Task: estimate the rev-vdW-DF2//r2SCAN+rVV10 result for the reaction HfCp2Cl2 → C10H9Cl2Hf* + H* (by C-H scission; HfCp2Cl2 = dichlorobis(cyclopentadienyl)hafnium) at a full inhibitor layer of bis(dimethylamino)dimethylsilane (bound by SiMe2(NMe2)2 → SiC4H12N* + C2H6N*; 1.3 per nm²) on clean W(110) surface (1.48 nm² cell) (remark: not checked against measurements; the inhibitors move aside, over an unknown barrier).
Answer: E$_{TS}$ − E(separated reactants) 1.17 eV, activation energy E$_a$ referenced to the adsorbed state 1.50 eV, change in transition-state energy due to the inhibitor (inhibited − uninhibited, most favorable site on each) 3.04 eV and reaction energy to the adsorbed products, relative to the separated reactants 0.19 eV

Q: What does HSE06-D3(BJ)//r2SCAN+rVV10 give for the reaction MoCl5 → MoCl5* (between the inhibitors) at a full inhibitor layer of bis(dimethylamino)dimethylsilane (bound by SiMe2(NMe2)2 + H* → SiC4H12N* + C2H7N; 1.8 per nm²) on amorphous Al2O3 with 7.2 OH per nm² (1.11 nm² cell) (remark: not checked against measurements; its electronic state is in doubt; one patch of a glass that a learned potential made; the slab has a lower form; the top may be a constrained point on the way into the layer)?
A: The E$_{TS}$ − E(separated reactants) is -0.52 eV and the activation energy E$_a$ referenced to the adsorbed state is 0.14 eV.

Q: What does optB88-vdW//r2SCAN+rVV10 give for the reaction O-H* + Mo(NMe2)4 → O-Mo(NMe2)3* + HNMe2 (Mo(NMe2)4 = tetrakis(dimethylamido)molybdenum) at a full inhibitor layer of (dimethylamino)trimethylsilane (bound by SiMe3(NMe2) + H* → SiC3H9* + C2H7N; 2.8 per nm²) on amorphous SiO2 with 4.1 OH per nm² (1.45 nm² cell) (remark: not checked against measurements; from a constrained structure, not a true saddle; one patch of a glass that a learned potential made; the slab has a lower form)?
A: The E$_{TS}$ − E(separated reactants) is 1.81 eV and the activation energy E$_a$ referenced to the adsorbed state is 2.58 eV.

Task: estimate the optB88-vdW//r2SCAN+rVV10 result for the reaction [C2H5S]* + Mo(CO)6 → [C2H5S]Mo(CO)5* + CO at a full inhibitor layer of ethanethiol (bound by EtSH → C2H5S* + ½ H2; 5.9 per nm²) on bare Mo(110) (1.54 nm² cell) (remark: not checked against measurements; from a constrained structure, not a true saddle).
Answer: E$_{TS}$ − E(separated reactants) 3.64 eV and activation energy E$_a$ referenced to the adsorbed state 4.21 eV

Task: estimate the optB88-vdW//r2SCAN+rVV10 result for the reaction O-H* + Hf(NEtMe)4 → O-Hf(NEtMe)3* + HNEtMe (Hf(NEtMe)4 = tetrakis(ethylmethylamido)hafnium) on wz-CoO(0001) with 5.7 bridging OH nm⁻², as a model of the native oxide on cobalt (1.40 nm² cell) (remark: r2SCAN+rVV10 missed its lab check on barriers; this method nearly closes the oxide's gap).
Answer: E$_{TS}$ − E(separated reactants) -2.12 eV

Task: estimate the optB88-vdW//r2SCAN+rVV10 result for the reaction Ta(NtBu)(NMe2)3 → Ta(NtBu)(NMe2)2* + NMe2* (Ta(NtBu)(NMe2)3 = (tert-butylimido)tris(dimethylamido)tantalum) at a full inhibitor layer of aniline (bound by aniline → C6H6N* + ½ H2; 1.9 per nm²), less one molecule per cell, on clean Ru(0001) surface (1.57 nm² cell) (remark: not checked against measurements).
Answer: E$_{TS}$ − E(separated reactants) -1.24 eV, activation energy E$_a$ referenced to the adsorbed state 1.06 eV, change in transition-state energy due to the inhibitor (inhibited − uninhibited, most favorable site on each) 1.70 eV and reaction energy to the adsorbed products, relative to the separated reactants -1.60 eV

Q: What does HSE06-D3(BJ)//r2SCAN+rVV10 give for the reaction O-[C3H9Si]* + HfI4 → O-HfI3* + [C3H9Si]I at a full inhibitor layer of (dimethylamino)trimethylsilane (bound by SiMe3(NMe2) + H* → SiC3H9* + C2H7N; 2.5 per nm²) on a-HfO$_2$ with an OH site density of 6.7 sites/nm² (1.19 nm² cell) (remark: not checked against measurements; from a constrained structure, not a true saddle; one patch of a glass that a learned potential made)?
A: The E$_{TS}$ − E(separated reactants) is -0.63 eV and the activation energy E$_a$ referenced to the adsorbed state is 0.94 eV.

Q: What does HSE06-D3(BJ)//r2SCAN+rVV10 give for the reaction N-H* + MoF6 → N-MoF5* + HF at a full inhibitor layer of acetic acid (bound by AcOH + NH2* → C2H3O2* + NH3; 4.3 per nm²), less one molecule per cell, on amorphous Si3N4 with 4.3 NH2 and 4.3 NH per nm² (1.16 nm² cell) (remark: not checked against measurements; its edge-sharing tetrahedra may be unusually reactive; one patch of a glass that a learned potential made; the slab has a lower form)?
A: The E$_{TS}$ − E(separated reactants) is 0.52 eV, the activation energy E$_a$ referenced to the adsorbed state is 1.21 eV, the change in transition-state energy due to the inhibitor (inhibited − uninhibited, most favorable site on each) is 1.07 eV, the reaction energy to the adsorbed products, relative to the separated reactants is -1.00 eV and the E(separated products) − E(separated reactants) is -0.59 eV.

Task: estimate the PBE0-D3(BJ) on r2SCAN+rVV10 geometries result for the reaction Si-N + H2O → Si-OH + H-N of one molecule with one Si-N bond in Hf$_2$Si$_2$O$_5$N$_2$ glass (at one 1.7 Å bond picked as typical, with the attacked Si bonded to 2 O and 2 N, and the leaving N to 3 Si at angles of 122° and 123° to the bond) (remark: barely checked against measurements; a learned potential made the glass; other bonds change too; probably about 0.2 eV too low, to judge by coupled cluster on molecules; the search is unsure in glasses with a metal; the highest of 2 saddles; the attacked bond doesn't fully break; a higher saddle may lie on the way).
Answer: saddle-point energy (isolated molecule + pristine glass taken as zero) 1.30 eV

Q: What does HSE06-D3(BJ)//r2SCAN+rVV10 give for the reaction MoCl5 → MoCl4* + Cl* at a full inhibitor layer of butylphosphonic acid (bound by BuPO3H2 + OH* → PC4H10O3* + H2O; 4.5 per nm²), less one molecule per cell, on hydroxylated monoclinic ZrO$_2$($\bar{1}$11) with 4.5 bridging OH nm⁻² (1.33 nm² cell) (remark: not checked against measurements; an unconfirmed saddle; the reference layer relaxed to a lower form)?
A: The E$_{TS}$ − E(separated reactants) is 0.48 eV, the activation energy E$_a$ referenced to the adsorbed state is 1.32 eV and the change in transition-state energy due to the inhibitor (inhibited − uninhibited, most favorable site on each) is 3.90 eV.

Q: What does r2SCAN+rVV10 give for the reaction O-[C6H11]* + MoO2Cl2 → O-MoO2Cl* + [C6H11]Cl at a full inhibitor layer of 3-hexyne (bound by hexyne + H* → C6H11*; 2.7 per nm²), less one molecule per cell, on amorphous MoO$_3$ surface bearing 4.1 OH groups per square nanometer, a model of the native oxide on Mo metal (1.46 nm² cell) (remark: not checked against measurements; an unconfirmed saddle; one patch of a glass that a learned potential made)?
A: The E$_{TS}$ − E(separated reactants) is 1.29 eV and the activation energy E$_a$ referenced to the adsorbed state is 2.01 eV.

Task: estimate the r2SCAN+rVV10 result for the reaction HfCp(NMe2)3 → C11H22HfN3* + H* (by C-H scission; HfCp(NMe2)3 = (cyclopentadienyl)tris(dimethylamido)hafnium) at a full inhibitor layer of butylamine (bound by BuNH2 → C4H10N* + ½ H2; 6.1 per nm²), less one molecule per cell, on clean Cu(111) surface (1.48 nm² cell) (remark: not checked against measurements; a higher saddle may lie on the way; a surface atom is drawn up, over an unknown barrier; an unconfirmed saddle).
Answer: E$_{TS}$ − E(separated reactants) 2.04 eV, activation energy E$_a$ referenced to the adsorbed state 2.60 eV and change in transition-state energy due to the inhibitor (inhibited − uninhibited, most favorable site on each) 2.68 eV

Q: What does optB88-vdW//r2SCAN+rVV10 give for the reaction O-H* + Ru(cymene)(chd) → O-Ru(chd)(cymene·H)* (Ru(cymene)(chd) = (1,3-cyclohexadiene)(p-cymene)ruthenium) on Cu$_2$O(100) with 5.6 bridging OH/nm² (model of native copper oxide) (1.43 nm² cell) (remark: r2SCAN+rVV10 missed its lab check on barriers; a lower path may exist)?
A: The E$_{TS}$ − E(separated reactants) is 0.49 eV.

Q: What does rev-vdW-DF2 on r2SCAN+rVV10 geometries give for the reaction B-N + NH3 → B-NH2 + H-N of one molecule with one B-N bond in a-BN with sp² hybridization (at one 1.51 Å bond picked for a low transition state and for a low product, with the attacked B bonded to 3 N, and the leaving N to 3 B at angles of 105° and 135° to the bond) (remark: barely checked against measurements; the glass is a bond-switching model; probably about 0.2 eV too low, to judge by coupled cluster on molecules; the highest of 2 saddles)?
A: The saddle-point energy (isolated molecule + pristine glass taken as zero) is -0.51 eV.

Q: What does ωB97M-V//r2SCAN+rVV10 give for the reaction [C6H5N]H* + Ru(EtCp)2 → [C6H5N]Ru(EtCp)* + EtCpH (Ru(EtCp)2 = bis(ethylcyclopentadienyl)ruthenium) at a full inhibitor layer of aniline (bound by aniline + OH* → C6H6N* + H2O; 3.9 per nm²) on a-Ta$_2$O$_5$ with an OH site density of 4.7 sites/nm² (1.27 nm² cell) (remark: not checked against measurements; a higher saddle may lie on the way; a spectator ligand has slipped on or left its metal; an unconfirmed saddle; one patch of a glass that a learned potential made; the slab has a lower form)?
A: The E$_{TS}$ − E(separated reactants) is 3.48 eV and the activation energy E$_a$ referenced to the adsorbed state is 4.35 eV.

Q: What does r2SCAN+rVV10 give for the reaction Mo(PhEt)2 → Mo(PhEt)* + PhEt* (Mo(PhEt)2 = bis(ethylbenzene)molybdenum) on clean TiN(100) (1.16 nm² cell) (remark: this method missed its lab check on barriers; a structure isn't fully relaxed; from a constrained structure, not a true saddle)?
A: The E$_{TS}$ − E(separated reactants) is -0.02 eV.

Q: What does rev-vdW-DF2 on r2SCAN+rVV10 geometries give for the reaction Si-C + H2O → Si-OH + H-C of one molecule with one Si-C bond in amorphous SiCN:H dielectric whose H atomic fraction is 39% (represented by Si$_{36}$N$_{22}$C$_{28}$H$_{54}$) (at one 1.89 Å bond picked as typical, with the attacked Si bonded to 3 N and 1 C, and the leaving C to 2 H and 2 Si at angles of 107°, 110° and 115° to the bond) (remark: barely checked against measurements; the glass is a bond-switching model; probably about 0.2 eV too low, to judge by coupled cluster on molecules)?
A: The saddle-point energy (isolated molecule + pristine glass taken as zero) is 2.35 eV and the barrier height from the molecule's lowest-energy configuration adjacent to the bond is 2.76 eV.